SevenNet-l3i5 (machine-learned potential) run on Ru-Ni-Pt-Al compound RuNiPt₅Al in No. 25 finished: lowest ω_opt(Γ) (< 0 if imaginary) = 64.26 cm-1
PET-OMat-S+D3(BJ) (machine-learned potential) run on C₁₇H₁₀FN₃O₂ in No. 2, at a pressure of 3 GPa finished: lowest ω_opt(Γ) (< 0 if imaginary) = 42.35 cm-1
PET-OMat-S (machine-learned potential) run on CaYLi2In2 in P-3m1 finished: lowest ω_opt(Γ) (< 0 if imaginary) = 72.12 cm-1
GGA-PBEsol run on Al₃N₂As in No. 119, (001) in-plane biaxial strain of +0.75% finished: lowest ω_opt(Γ) (< 0 if imaginary) = 132.4 cm-1
GGA-PBEsol run on Mo-Al-Sn compound Mo₄AlSn in No. 97 finished: lowest ω_opt(Γ) (< 0 if imaginary) = 83.46 cm-1
PET-OMat-S (machine-learned potential) run on Fe-Au-Zn compound FeAu₉Zn₂ in No. 123 finished: lowest ω_opt(Γ) (< 0 if imaginary) = 32.12 cm-1
GGA-PBEsol run on Pt-Co-Ni compound PtCo₄Ni₃ in No. 25 finished: lowest ω_opt(Γ) (< 0 if imaginary) = 69.26 cm-1
SevenNet-0 (machine-learned potential) run on AlGaIn₆N₆P₂ in No. 8 finished: lowest ω_opt(Γ) (< 0 if imaginary) = 46.03 cm-1
PET-OMat-S (machine-learned potential) run on Hf-Au compound Hf₅Au₃ in No. 123 finished: lowest ω_opt(Γ) (< 0 if imaginary) = 40.31 cm-1
GGA-PBEsol run on Be-Hf compound Be₂Hf in No. 191, uniaxial strain ∥ [112̄0]: +1.5% finished: lowest ω_opt(Γ) (< 0 if imaginary) = 366.8 cm-1
r²SCAN run on Hg2MgSSe2 in P-3m1 finished: lowest ω_opt(Γ) (< 0 if imaginary) = -129.1 cm-1
PET-OMAD-S (machine-learned potential) run on Y-Pd-In compound YPd₂In₃ in No. 191 finished: lowest ω_opt(Γ) (< 0 if imaginary) = -48.20 cm-1
rVV10 run on C₂H₅N₃S₃ in No. 9 finished: lowest ω_opt(Γ) (< 0 if imaginary) = 32.98 cm-1
MACE-MPA-0 (machine-learned potential) run on Ag-Ce-Cu compound AgCeCu₂ in No. 194 finished: lowest ω_opt(Γ) (< 0 if imaginary) = 50.86 cm-1
optB88-vdW run on strontium silver sulfide (SrAg₂S₂) in No. 139 finished: lowest ω_opt(Γ) (< 0 if imaginary) = 39.39 cm-1
HSE06+D3(BJ) run on C18H8N4O2 in C2/m, at 2 GPa finished: lowest ω_opt(Γ) (< 0 if imaginary) = 59.80 cm-1
EAM (force field) run on Ti-Fe-Al compound TiFe₃Al₂ in No. 123 finished: lowest ω_opt(Γ) (< 0 if imaginary) = 114.8 cm-1
GGA-PBEsol run on half-Heusler YNiBi in No. 216 finished: lowest ω_opt(Γ) (< 0 if imaginary) = 152.5 cm-1
PET-MAD-S 1.6+D3(BJ) (machine-learned potential) run on AgInP₂SeS₅ in No. 1 finished: lowest ω_opt(Γ) (< 0 if imaginary) = 23.25 cm-1
PET-OMat-S (machine-learned potential) run on U-Co-Ga compound UCoGa₅ in No. 123 finished: lowest ω_opt(Γ) (< 0 if imaginary) = 98.45 cm-1
PET-OMat-S (machine-learned potential) run on calcium indium vanadium fluoride (CaInVF₆) in No. 149 finished: lowest ω_opt(Γ) (< 0 if imaginary) = 60.62 cm-1
PET-OMAD-S+D3(BJ) (machine-learned potential) run on C2H9N11O8 in C2/c, at 2 GPa finished: lowest ω_opt(Γ) (< 0 if imaginary) = 58.00 cm-1
SevenNet-l3i5 (machine-learned potential) run on Fe6N in P-31m finished: lowest ω_opt(Γ) (< 0 if imaginary) = 110.8 cm-1
MACE-MPA-0 (machine-learned potential) run on U-Pt-Sn compound UPt₄Sn in No. 216 finished: lowest ω_opt(Γ) (< 0 if imaginary) = -38.96 cm-1
SevenNet-0 (machine-learned potential) run on hafnium zirconium nitride (Hf₂Zr₃N₅) in No. 139 finished: lowest ω_opt(Γ) (< 0 if imaginary) = 69.63 cm-1
LDA run on Ag3In2Sn3 in R-3m finished: lowest ω_opt(Γ) (< 0 if imaginary) = -52.99 cm-1
PET-OMat-S+D3(BJ) (machine-learned potential) run on cadmium mercury sulfide (Cd₅Hg₃S₈) in No. 156 finished: lowest ω_opt(Γ) (< 0 if imaginary) = 15.88 cm-1
MACE-MPA-0+D3(BJ) (machine-learned potential) run on AgInGeS₄ in No. 82 finished: lowest ω_opt(Γ) (< 0 if imaginary) = 56.75 cm-1
LDA run on Mn-Fe-Cd compound MnFe₅Cd₄ in No. 123 finished: lowest ω_opt(Γ) (< 0 if imaginary) = 50.37 cm-1
GGA-PBEsol run on MgCdSeTe in No. 160, (101̄0) in-plane biaxial strain of +2% finished: lowest ω_opt(Γ) (< 0 if imaginary) = 39.29 cm-1
PET-OMat-S+D3(BJ) (machine-learned potential) run on C₁₀H₂₀MgO₁₂ in No. 2 finished: lowest ω_opt(Γ) (< 0 if imaginary) = 57.44 cm-1
MACE-MPA-0 (machine-learned potential) run on Mg-Cu-In compound Mg₃Cu₂In₂ in No. 166 finished: lowest ω_opt(Γ) (< 0 if imaginary) = 57.42 cm-1